Task: estimate the r2SCAN+rVV10 result for a free-standing (10-10) film of 6 cation layers cut from wurtzite (P63mc) GaN (2×1 cell, with 1 NH3 taken up on each face per 33 Å² cell) (remark: not checked against measurements).
Answer: mean surface M–(μ_1-NH₂) distance 1.88 Å and average Bader charge on surface NH₂ species coordinated to 1 metal atom -0.57 e

Task: estimate the r2SCAN+rVV10 result for a free-standing (101) slab of polar orthorhombic (Pca21) HfO₂ with 8 cation layers (polar axis c, with 1 NH3 taken up on each face per 36 Å² cell) (remark: not checked against measurements; it may have no barrier to the lower form; only metastable).
Answer: mean bond distance to the cation for 1-coordinate NH₂ on the positively polarised face 2.10 Å, mean Bader charge on NH₂ bonded to 1 cation at the positive polar face -0.62 e, mean d(M–O_3c) at the P⁺ surface 2.11 Å, mean Bader partial charge on oxygen atoms bridging 3 cations at the face toward which the polarization points -1.31 e, average bond length of OH coordinated to 2 cations on the positively polarized surface 2.17 Å and average net Bader charge of 2-fold cation-coordinated OH at the positive polar surface -0.71 e